{"compound": "HfNiP", "space_group": "Pnma", "system": "r2SCAN structure, axes b < a < c", "method": "r²SCAN + SOC", "ballistic conductance per area (across the (111) plane) [×10¹⁵ S/m²]": 0.336}